## monoclinic Au4 Cs7 F1 (C2/m)
r²SCAN results
principal EFG component Vzz at the F site: 1.01 ×10²¹ V/m²
ηQ(F): 0.85

## hexagonal Hf5 O1 Sn3 (P63/mcm)
r²SCAN results
principal EFG component Vzz at the Sn site: 12.6 ×10²¹ V/m²
ηQ(Sn): 0.99
principal EFG component Vzz at the O site: -0.29 ×10²¹ V/m²
ηQ(O): 0.00
magnitude of CQ(O): 0.178 MHz
highest pure quadrupole resonance frequency of oxygen: 0.053 MHz

## trigonal Ba1 Bi1 Cl6 Cs1 (P-31c)
r2SCAN+rVV10 results
principal EFG component Vzz at the Cl site: 8.61 ×10²¹ V/m²
ηQ(Cl): 0.21
magnitude of CQ(Cl): 17.0 MHz
highest pure quadrupole resonance frequency of chlorine: 8.57 MHz

## CaNi4Sn2 (I4/mcm)
r²SCAN results
principal EFG component Vzz at the Ca site: 4.84 ×10²¹ V/m²
ηQ(Ca): 0.00
magnitude of CQ(Ca): 4.77 MHz
highest pure quadrupole resonance frequency of calcium: 1.02 MHz
principal EFG component Vzz at the Ni site: -2.20 ×10²¹ V/m²
ηQ(Ni): 0.19

## orthorhombic Ag1 Br4 K2 Tl1 (Cmcm)
r2SCAN+rVV10 results
principal EFG component Vzz at the K site: 0.78 ×10²¹ V/m²
ηQ(K): 0.09
magnitude of CQ(K): 1.14 MHz
highest pure quadrupole resonance frequency of potassium: 0.572 MHz
principal EFG component Vzz at the Tl site: -5.02 ×10²¹ V/m²
ηQ(Tl): 0.12

## MgCrN2 (Pna21)
r²SCAN results
principal EFG component Vzz at the Mg site: 0.72 ×10²¹ V/m²
ηQ(Mg): 0.37
magnitude of CQ(Mg): 3.47 MHz
highest pure quadrupole resonance frequency of magnesium: 1.01 MHz
principal EFG component Vzz at the Cr site: -0.93 ×10²¹ V/m²
ηQ(Cr): 0.83

## triclinic C7H6ClFN2S (P-1)
r2SCAN+rVV10 results
principal EFG component Vzz at the S site: 21.5 ×10²¹ V/m²
ηQ(S): 0.42
magnitude of CQ(S): 36.1 MHz
highest pure quadrupole resonance frequency of sulfur: 18.6 MHz
principal EFG component Vzz at the Cl site: 36.2 ×10²¹ V/m²
ηQ(Cl): 0.10

## rhombohedral Rh1 Zn1 Zr6 (R-3)
r²SCAN results
principal EFG component Vzz at the Zn site: 0.08 ×10²¹ V/m²
ηQ(Zn): 0.00
magnitude of CQ(Zn): 0.242 MHz
highest pure quadrupole resonance frequency of zinc: 0.073 MHz

## tetragonal F6 Li2 V1 (P42/mnm)
r2SCAN+U results
principal EFG component Vzz at the Li site: -0.074 ×10²¹ V/m²
ηQ(Li): 0.30
magnitude of CQ(Li): 0.072 MHz
highest pure quadrupole resonance frequency of lithium: 0.036 MHz
principal EFG component Vzz at the V site: 9.63 ×10²¹ V/m²
ηQ(V): 0.12

## orthorhombic TlI
r2SCAN+rVV10 results
principal EFG component Vzz at the Tl site: 2.38 ×10²¹ V/m²
ηQ(Tl): 0.67
principal EFG component Vzz at the I site: 2.06 ×10²¹ V/m²
ηQ(I): 0.24
magnitude of CQ(I): 34.3 MHz
highest pure quadrupole resonance frequency of iodine: 10.2 MHz

## monoclinic O10 Si3 Sr1 Y2 (P21/m)
r²SCAN results
principal EFG component Vzz at the Sr site: 7.95 ×10²¹ V/m²
ηQ(Sr): 0.88
magnitude of CQ(Sr): 58.6 MHz
highest pure quadrupole resonance frequency of strontium: 9.13 MHz
principal EFG component Vzz at the Y site: 9.43 ×10²¹ V/m²
ηQ(Y): 0.33

## monoclinic H1 Mo1 O9 S2 (P21/c)
r2SCAN+U+rVV10 results
principal EFG component Vzz at the Mo site: 3.39 ×10²¹ V/m²
ηQ(Mo): 0.60
magnitude of CQ(Mo): 1.80 MHz
highest pure quadrupole resonance frequency of molybdenum: 0.509 MHz
principal EFG component Vzz at the H site: 2.19 ×10²¹ V/m²
ηQ(H): 0.20